Simulation summary

Formula & Space group & System & Method & Result & lab value \\
\hline
ilmenite-type magnesium metastannate & - & - & r2SCAN meta-GGA & formation energy per atom -2.3 eV per atom & - \\
Al5IrZr & P4/mmm & - & r2SCAN meta-GGA & bulk modulus K 127 GPa & - \\
Ir6MnRe & P4/mmm & - & r2SCAN meta-GGA & formation energy per atom -0.2 eV per atom & - \\
BiFeO3 & P4mm & - & r²SCAN+U & net magnetization 0.0 μB/atom & BiFeO3 (perovskite): saturation moment per atom = 0.01 μB (in a saturating field, 5 K, weak ferromagnetism of canted antiferromagnet, epitaxial film, SQUID magnetometry) \\
Fe10O11 & P-1 & - & r²SCAN+U & largest local moment 3.94 μB; saturation magnetic polarisation J_s 0.00 T; energy advantage of parallel spin alignment over the best alternative arrangement -54 meV per magnetic atom & - \\
Ge2La3Ni & Pnma & - & r2SCAN meta-GGA & formation energy per atom -0.8 eV per atom & - \\
Co2Te3O8 & C2/c & - & r²SCAN+U & net magnetization 0.0 μB/atom & - \\
chalcopyrite ZnGeAs2 & I-42d & (110) surface & r2SCAN meta-GGA & ionization potential (IP) 5.2 eV & - \\
C2NbTi3 & R-3m & - & r2SCAN meta-GGA & net magnetization 0.0 μB/atom & - \\
O5Ti2Y & Pmn21 & - & r²SCAN+U & modulus of rigidity 51 GPa; Young's modulus E 131 GPa & - \\
CaF5In & C2/c & - & r2SCAN meta-GGA & calculated electronic band gap 5.5 eV & - \\
Fe6Ge2Si & P-62m & - & r²SCAN with spin-orbit coupling, self-consistent & MAE per unit volume K in r2SCAN with self-consistent spin-orbit coupling -0.455 MJ/m³; self-consistent r2SCAN magnetic anisotropy energy per magnetic atom -0.052 meV & - \\
AlSiCN & P3m1 & - & diffusion Monte Carlo on cohesion (with LDA's fixed nodes, against r²SCAN) & DMC correction to the cohesive energy 0.03 eV per atom & - \\
rosiaite-type strontium metaantimonate & - & - & r²SCANh & calculated direct gap E_g^dir 4.99 eV; crystal density 5.46 g/cm³; decomposition energy (negative if stable) -103 meV per atom & - \\
hexagonal zinc monosulfide & - & - & r2SCAN meta-GGA & crystal density 4.13 g/cm³; decomposition energy (negative if stable) -597 meV per atom; E_coh per atom 3.19 eV per atom & density = 4.09 g/cm³ (wurtzite 2H, X-ray density); ZnS (zinc blende, F-43m): cohesive energy = 609 kJ/mol \\
(211) MnNb8 surface & I4/mmm & - & r2SCAN meta-GGA & WF 4.1 eV & - \\
O6Sc5 & C2/m & - & r2SCAN meta-GGA & crystal density 4.19 g/cm³; decomposition energy (negative if stable) 82 meV per atom; E_coh per atom 6.81 eV per atom; density of states at the Fermi level 0.36 per eV per atom & - \\
La5Ir2 & C2/c & - & r2SCAN meta-GGA & atomic volume 31 A^3/atom & - \\
VW3 & Fm-3m & - & r²SCAN with the coupling to phonons & γ (r2SCAN) 4.25 mJ/(mol K²) & - \\
AlB2Li3O6 & P-1 & - & r2SCAN meta-GGA & formation energy per atom -2.7 eV per atom & - \\
gamma-GeSe4Sr2 & - & - & r2SCAN meta-GGA & net magnetization 0.0 μB/atom & - \\
CuAlSnSe4 & I-4 & - & AFQMC on cohesion (against r²SCAN+rVV10) & cohesive energy correction ΔE_coh from AFQMC -0.12 eV per atom & - \\
Ho5Li3S8 & R-3m & - & r2SCAN meta-GGA & formation energy per atom -2.2 eV per atom & - \\
Mn3Pt & P63/mmc & (10-13) surface & r2SCAN meta-GGA & WF 4.1 eV & - \\
C2H7NS & Cc & - & HSE06 hybrid DFT & calculated direct gap E_g^dir 4.91 eV & - \\
ZrNi15Sn4 & P4/mmm & - & r2SCAN meta-GGA & atomic volume 13 A^3/atom & - \\
Ba2O10Ru3 & C2/m & double counting: fixed, bands: r2scan, kelvin: 600 & r²SCAN+DMFT at 600 K with a fixed double counting & spectral weight on magnetic ions normalised to the total at the poorer edge of the DMFT energy gap, assigned 0 if there is no gap or a broad band sets it 0.00 % & - \\
IrAu8 & I4/mmm & (301) surface & r2SCAN meta-GGA & WF 5.3 eV & - \\
tetrafluorobenzoquinone (C6O2F4) & P21/c & (011) surface & r²SCAN+rVV10 & surface energy 0.2 J m⁻² & - \\
AgCa2Zn3 & Cm & - & r2SCAN meta-GGA & bulk modulus K 52 GPa & - \\
N5Zr8 & P-4m2 & - & r2SCAN meta-GGA & crystal density 6.82 g/cm³; decomposition energy (negative if stable) 31 meV per atom; E_coh per atom 6.87 eV per atom; density of states at the Fermi level 0.44 per eV per atom & - \\
Co2MnSn & Fm-3m & u: 3.0, double counting: fixed, bands: r2scan, kelvin: 600 & r²SCAN+DMFT at 600 K with U = 3 eV and a fixed double counting & spectral weight on magnetic ions normalised to the total at the poorer edge of the DMFT energy gap, assigned 0 if there is no gap or a broad band sets it 0.00 % & - \\